DFT results

Crystal & Space group & Functional & Theoretical bandgap [eV] \\
\hline
BaCOSn & P3m1 & SCAN & 0.18 \\